| crystal | case | functional | remark | net Ru growth per cycle (200 °C) [atoms/nm²] | net Ru growth per cycle (300 °C) [atoms/nm²] | net Ru growth per cycle (400 °C) [atoms/nm²] |
|---|---|---|---|---|---|---|
| thermal ALD of Ru on Ru(0001) using Ru(acac)3 and O3 | doses: 10 Pa for 2 s then 100 Pa for 10 s, with 5 s purges, acac: acetylacetonate | a mean-field microkinetic model on r2SCAN+rVV10//rev-vdW-DF2 (worse than guessing on published processes) | this model missed its lab check; the model has no sink for the precursor's carbon, so any that stays limits growth; self-limited growth | 0.70 | 1.5 | 1.9 |